R-3c Al2O3(01-12) on Cmce KO(111), fit 2 was studied in r2SCAN+rVV10, where its work of separation equals 0.523 J m⁻², its minimum interfacial distance equals 1.83 Å and its dipole-induced potential shift at the interface equals 2.31 eV. Within r2SCAN+rVV10 with HSE06 band edges, cubic MgS (100) on top of rhombohedral AgScO$_2$ (01-12) is found to have a valence-band edge of MgS above that of AgScO$_2$ of 0.487 eV and a conduction-band edge of MgS above that of AgScO$_2$ of 0.799 eV. Within r2SCAN meta-GGA, Ti5B6 (space group Cmmm) is found to have a magnetization M of 0.00 μB/atom. Within r2SCAN+rVV10 with HSE06 band edges, trigonal MgI$_2$ (0001) on top of t-HfO$_2$ (101) is found to have a valence-band edge of MgI$_2$ above that of HfO$_2$ of 1.56 eV and a conduction-band edge of MgI$_2$ above that of HfO$_2$ of -0.603 eV.